Calculations on AgSi2BO6 in C2/c with r²SCAN yield a u_rms(B) along a at 298 K of 0.077 Å, a r.m.s. amplitude of vibration of boron parallel to the b axis at 298 K of 0.078 Å, a root mean square atomic displacement (B, ∥ c, 298 K) of 0.081 Å, a u_rms(O) along a at 298 K of 0.099 Å, a r.m.s. amplitude of vibration of oxygen parallel to the b axis at 298 K of 0.103 Å and a root mean square atomic displacement (O, ∥ c, 298 K) of 0.089 Å. Calculations on La2OS2 in P21/c (at 300 K) with r²SCAN yield a κph ∥ a of 2.9 W/mK, a lattice contribution to the b-axis thermal conductivity of 3.6 W/mK and a c-axis phonon thermal conductivity kph of 3.3 W/mK. With r²SCAN+rVV10, we obtain for the cesium indium aluminum iodide CsInAl2I8 in R-3 a dNN(Al–I) of 2.54 Å, a dNN(In–I) of 3.44 Å and a dNN(Cs–I) of 4.06 Å. Calculations on n-type carriers in RbMgBO3 in P2_13 with r²SCAN+SOC yield a S at carrier concentration 1e+18 cm⁻³ and T = 900 K of -550 uV/K, a S at carrier concentration 1e+19 cm⁻³ and T = 900 K of -354 uV/K and a S at carrier concentration 1e+20 cm⁻³ and T = 900 K of -169 uV/K.